Computed values

LaCu$_2$O$_4$ in C2/c, no. 15, start: HSE06 by spin-polarised G0W0@HSE06 => margin from the conduction edge up to the lowest empty d level by G0W0 from HSE06 0.00 eV